Computed values

| formula | case | functional | remark | result |
|---|---|---|---|---|
| the aqueous equilibrium [SiO(OH)3]⁻ + C6H6O ⇌ [SiO(C6H5O)(OH)2]⁻ + H2O | ligand, in any protonation state: phenolate | r2SCAN-D4/SMD//B3LYP-D4 with no outer waters | not checked against measurements, and ωB97M-V/SMD's mean absolute error on binding constants is 9.3 log units | log10 of the equilibrium constant at 25 °C -2.8 |
| [Sn(OH)6]²⁻(aq) + C2H5NO2(aq) ⇌ [Sn(C2H4NO2)(OH)5]²⁻(aq) + H2O | ligand, in any protonation state: glycinate | ωB97M-V/SMD//B3LYP-D4 with 12 explicit outer waters plus a DLPNO-CCSD(T) correction found without them | not checked against measurements, and ωB97M-V/SMD's mean absolute error on binding constants is 2.5 log units | log10 of the equilibrium constant at 25 °C 1.1 |
| ligand-exchange equilibrium [MoO(OH)3(H2O)] + C2H8O7P2 ⇌ [MoO(C2H6O7P2)(OH)(H2O)2] + H2O in water | ligand, in any protonation state: 1-hydroxyethane-1,1-diphosphonate | r2SCAN-D4/SMD//B3LYP-D4 with 12 explicit outer waters | not checked against measurements, and ωB97M-V/SMD's mean absolute error on binding constants is 2.5 log units | log10 of the equilibrium constant at 25 °C 5.3 |
| [Hf(OH)6]²⁻(aq) + C6H6O(aq) ⇌ [Hf(C6H5O)(OH)5]²⁻(aq) + H2O | ligand, in any protonation state: phenolate | PBE0-D3(BJ)/SMD//B3LYP-D4 with no outer waters | not checked against measurements, and ωB97M-V/SMD's mean absolute error on binding constants is 9.3 log units | log10 of the equilibrium constant at 25 °C 3.1 |
| aqueous equilibrium [Hf(OH)4(H2O)2] + C4H4O4 + H2O ⇌ [Hf(C4H2O4)(OH)2(H2O)5] | ligand, in any protonation state: maleate | LC-ωPBE-D3(BJ)/SMD//B3LYP-D4 with no outer waters | not checked against measurements, and ωB97M-V/SMD's mean absolute error on binding constants is 9.3 log units | log10 of the equilibrium constant at 25 °C 2.0 |
| equilibrium [WO3(OH)]⁻ + C6H6O ⇌ [WO2(C6H5O)(OH)2]⁻ in aqueous solution | ligand, in any protonation state: phenolate | PBE0-D3(BJ)/SMD//B3LYP-D4 with 12 explicit outer waters | not checked against measurements, and ωB97M-V/SMD's mean absolute error on binding constants is 2.5 log units | log10 of the equilibrium constant at 25 °C -4.2 |
| the aqueous equilibrium [Ge(OH)4] + C6H5NO2 ⇌ [Ge(C6H4NO2)(OH)3(H2O)] | ligand, in any protonation state: picolinate | ωB97M-V/SMD//B3LYP-D4 with no outer waters | not checked against measurements, and ωB97M-V/SMD's mean absolute error on binding constants is 9.3 log units | log10 of the equilibrium constant at 25 °C -1.3; standard Gibbs energy of reaction at 25 °C 7.2 kJ/mol |
| ligand-exchange equilibrium [B(H3SiO4)(OH)2] + H4SiO4 ⇌ [B(H3SiO4)2(OH)] + H2O in water | ligand, in any protonation state: silicate | r2SCAN-D4/SMD//B3LYP-D4 with no outer waters | not checked against measurements, and ωB97M-V/SMD's mean absolute error on binding constants is 9.3 log units | log10 of the equilibrium constant at 25 °C -2.1 |